Simulation summary

TaWAs2 (Imm2) by LDA → heat of formation -0.29 eV atom⁻¹
BeHg3TeS3 (R3m) by r2SCAN → heat of formation -0.37 eV atom⁻¹